Computed values

In the lab, Na2TeO4 (phase not stated) shows a formation enthalpy of -1270.7 kJ/mol (298 K). When sodium tellurate (#121) is calculated with LDA, the E_f is -1.48 eV/atom. When SrMgPtGe2 (#119) is calculated with SOGGA11, the density of states N(E) averaged over approximately EF ± 0.2 eV is 0.363 states/eV per atom.